formula; space group; case; method; remark; result; expt.
LiI; P63mc; -; AFQMC on cohesion (with the RPA's size correction); -; "E_coh (AFQMC) 2.95 eV atom⁻¹; correlation share of E_coh 28 %"; LiI (Fm-3m): cohesive energy = 2.8 eV per atom (from formation heats)
Cs3SI; No. 62; (010) facet; DFT (r2SCAN); perhaps lowered by a distortion; surface energy σ 0.15 J/m²; -
AlGaCo; No. 139; -; DFT (r2SCAN); -; E_form -0.23 eV atom⁻¹; -
Mo9Si; No. 12; -; DFT (r2SCAN); -; E_form -0.07 eV atom⁻¹; -
RhSbS3; No. 62; -; DFT (r2SCAN); -; net spin moment 0.00 μB/atom; -
Ni3Co3C; No. 164; -; DFT (r2SCAN); the magnetic order is undecided; "highest magnetic moment on any atom 1.98 μ_B; magnetic polarization J 1.21 T; Fermi-level spin polarization magnitude 71 %; energy of the lowest non-ferromagnetic order relative to the ferromagnetic state 0.0 meV per magnetic atom"; -
WN; No. 62; -; DFT (r2SCAN); -; "ρ_calc 16.17 g/cm³; energy relative to competing phases 215 meV per atom; E_coh per atom 6.64 eV atom⁻¹; N(EF) 0.35 per eV per atom"; WN (hexagonal, P-6m2): density = 15940 kg/m³, or 15.94 g/cm³
VMnF7; No. 12; -; r²SCAN+U; not an altermagnet; "current spin polarization along the optimal direction 0.00 %; largest altermagnetic splitting between spin-up and spin-down bands 0.00 eV; average altermagnetic spin splitting 0.000 eV"; -